formula	space group	system	functional	remark	ω_max(Γ) [cm^-1]
MgAg2	Immm	-2.25% uniaxial strain along [001]	LDA	without LO-TO splitting	248